Calculated properties

- GeCl4 + Al(CH3)3 → GeCl3CH3 + Al(CH3)2Cl (gas-phase ligand exchange): ωB97X-D3(BJ) reaction entropy at 298 K and 1 bar 15.7 J/(mol K), zero-point contribution to the reaction enthalpy 5.5 kJ/mol
- the gas-phase ligand exchange WF6 + AlCl3 → WClF5 + AlCl2F: ωB97X-D3(BJ) reaction entropy at 298 K and 1 bar 23.0 J/(mol K), zero-point contribution to the reaction enthalpy -0.4 kJ/mol
- vapor-phase abstraction reaction of SiH3N(CH3)2 with oxygen atoms producing SiH2N(CH3)2 and OH: ωB97X-D3(BJ) reaction entropy at 298 K and 1 bar 22.9 J/(mol K), zero-point contribution to the reaction enthalpy -2.9 kJ/mol
- the gas-phase ligand exchange AlCl3 + Al(C2H5)3 → Al(C2H5)Cl2 + Al(C2H5)2Cl: ωB97X-D3(BJ) reaction entropy at 298 K and 1 bar 16.2 J/(mol K), zero-point contribution to the reaction enthalpy 2.4 kJ/mol
- CuCl + Al(CH3)3 → Cu(CH3) + Al(CH3)2Cl (gas-phase ligand exchange): ωB97X-D3(BJ) reaction entropy at 298 K and 1 bar 4.3 J/(mol K), zero-point contribution to the reaction enthalpy 1.4 kJ/mol
- gas-phase reaction SiH2Cl2 + H2O2 → SiHCl2OOH + H2: ωB97X-D3(BJ) reaction entropy at 298 K and 1 bar -36.8 J/(mol K), zero-point contribution to the reaction enthalpy -17.5 kJ/mol
- gas-phase reaction MoOF4 + N2H4 → MoO(NH2NH)F3 + HF: ωB97X-D3(BJ) reaction entropy at 298 K and 1 bar -23.6 J/(mol K), zero-point contribution to the reaction enthalpy -4.9 kJ/mol
- gas-phase reaction MoO2Cl2 + CH3OH → MoO2(CH3O)Cl + HCl: ωB97X-D3(BJ) reaction entropy at 298 K and 1 bar -4.1 J/(mol K), zero-point contribution to the reaction enthalpy -10.4 kJ/mol
- gas-phase abstraction Ru(chd)(CO)3 + OH → Ru(cyclo[CH2CHCHCHCHCH])(CO)3 + H2O, chd: 1,3-cyclohexadiene: ωB97X-D3(BJ) reaction entropy at 298 K and 1 bar 26.8 J/(mol K), zero-point contribution to the reaction enthalpy -3.8 kJ/mol
- gas-phase abstraction Ru(C6H6)(chd) + CH3 → Ru(cyclo[CH2CHCHCHCHCH])(C6H6) + CH4, chd: 1,3-cyclohexadiene: ωB97X-D3(BJ) reaction entropy at 298 K and 1 bar -2.6 J/(mol K), zero-point contribution to the reaction enthalpy 3.4 kJ/mol
- gas-phase reaction Al(CH3)3 + Si(OH)(OSiH3)3 → Al(OSi(OSiH3)3)(CH3)2 + CH4, second reactant: a molecular model of a lone silanol; surface modeled: silica: ωB97X-D3(BJ) (remark: the new group bends back onto the metal, which a surface may not allow) reaction entropy at 298 K and 1 bar -71.6 J/(mol K), zero-point contribution to the reaction enthalpy 6.8 kJ/mol
- the gas-phase reaction Hf(CH3O)3Cp + SiH3OH → Hf(OSiH3)(CH3O)3 + CpH, second reactant: a molecular model of a lone silanol, in its smallest model; surface modeled: silica: ωB97X-D3(BJ) reaction entropy at 298 K and 1 bar 25.7 J/(mol K), zero-point contribution to the reaction enthalpy -2.0 kJ/mol